First-principles data

crystal	space group	functional	magnetic moment per atom [μB/atom]
delafossite CuGaO2	R-3m	r2SCAN meta-GGA	0.0